## ScSnTe3 in P-31m, trigonal
HSE06+D3(BJ) results
calculated smallest direct gap: 0.904 eV